DFT results

| Crystal | Space group | Method | Electrons' onset of fast impact ionisation by G0W0 [eV] | Holes' onset of fast impact ionisation by G0W0 [eV] | Lifetime of electrons 15 eV above the conduction bottom by G0W0 [fs] | Calculated band gap by G0W0, as the ionisation rates use it [eV] |
|---|---|---|---|---|---|---|
| Sr2PbTiO6 | P2_1/c | G0W0@r2SCAN | 9.2 | 4.1 | 1.24 | 2.47 |